{"formula": "PtPd3Si2Ge2", "sg": "Cmc21", "xc": "DFT-PBE", "remark": "doubtful: it includes the strain energy of another functional's geometry", "energy relative to the composition-weighted average of PtPd3Si4 and PtPd3Ge4 in their Cmc21 forms [meV atom⁻¹]": 11.23}